First-principles data

At the r2SCAN+rVV10 level, a P63/mmc Ru (0001)/P4/mmm FePd (101) stack shows an interface separation energy of 4.74 J m-2, a shortest distance across the interface of 2.64 Å and a Φ(film) − Φ(substrate) of 0.45 eV.
According to r2SCAN+rVV10, I-42d ZnGeAs2(101) on I-42d MgSiAs2(101), fit 2 has an interface separation work (W_sep) of 1.74 J m-2, a minimum film–substrate interatomic distance of 2.37 Å and an interface dipole Δ of 0.45 eV.
According to r2SCAN+rVV10, Pt2Si (101) (ThH2 type) covered by Al (111) (remark: this method failed its lab check) has a work of interfacial separation per unit area of 2.73 J m-2, a work of adhesion W_ad (at most 2γ_metal) of 2.06 J m-2 and an equilibrium contact angle of 0 deg.
At the r2SCAN+rVV10 level, an Im-3m Ta (110)/Imma MgB7 (010) stack (remark: this method failed a lab check: work of separation) shows an interface separation energy of 2.69 J m-2.
According to r2SCAN+rVV10, a Cmcm YSi (010)/Fddd TiGe2 (010) stack has an interface separation energy of 2.16 J m-2, a shortest distance across the interface of 2.47 Å and a Φ(film) − Φ(substrate) of -2.19 eV.
According to r2SCAN+rVV10, a Fd-3m LaRu2 (111)/Pnma BaCl2 (001) stack (remark: this method failed a lab check: work of separation) has an interface separation energy of 0.78 J m-2.
According to r2SCAN+rVV10, a P4132 Ta3Al2C (100)/Fm-3m PaN (100) stack has an interface separation energy of 3.11 J m-2, a shortest distance across the interface of 2.18 Å and a Φ(film) − Φ(substrate) of 1.61 eV.
At the r2SCAN+rVV10 level, a Pm-3m LaCd (100)/I4/mmm Y2BiO2 (001) stack shows an interface separation energy of 2.91 J m-2, a shortest distance across the interface of 3.30 Å and a Φ(film) − Φ(substrate) of -2.30 eV.
According to r2SCAN+rVV10, a Pm-3m SrMg (100)/P63/mmc PtSb (10-10) stack has an interface separation energy of 1.94 J m-2, a shortest distance across the interface of 2.60 Å and a Φ(film) − Φ(substrate) of -1.24 eV.
According to r2SCAN+rVV10, a Pbca PdSe2 (001)/C2/c V2Se9 (110) stack has an interface separation energy of 0.28 J m-2, a shortest distance across the interface of 2.82 Å and an interface dipole Δ of -0.39 eV.
At the r2SCAN+rVV10 level, P42/mnm IrO2(100) on P6/mmm ThNi2(10-11) shows an interface separation energy of 4.53 J m-2, a shortest distance across the interface of 1.88 Å and a Φ(film) − Φ(substrate) of 2.76 eV.
At the r2SCAN+rVV10 level, a F-43m BeS (111)A/F-43m BAs (111)B stack, fit 4 shows an interface separation work (W_sep) of 2.85 J m-2 and a minimum film–substrate interatomic distance of 2.06 Å.
At the r2SCAN+rVV10 level, Sr(111) on MoC(10−11) (tungsten carbide structure) shows a work of interfacial separation per unit area of 1.93 J m-2, a work of adhesion W_ad (at most 2γ_metal) of 0.86 J m-2, an equilibrium contact angle of 0 deg and a metal–substrate distance of 2.51 Å.
According to r2SCAN+rVV10, an I4/m Zr5Te4 (110)/P63mc AlN (10-10) stack (remark: this method failed a lab check: work of separation) has an interface separation energy of 1.01 J m-2.
According to r2SCAN+rVV10, I4/mmm TiAl3(001) on Fm-3m PbS(100) (remark: this method failed a lab check: work of separation) has an interface separation energy of 1.84 J m-2.
According to r2SCAN+rVV10, a P63/m Nb3S4 (10-10)/Cmcm NbB (010) stack has an interface separation energy of 3.10 J m-2, a shortest distance across the interface of 2.38 Å and a Φ(film) − Φ(substrate) of 1.06 eV.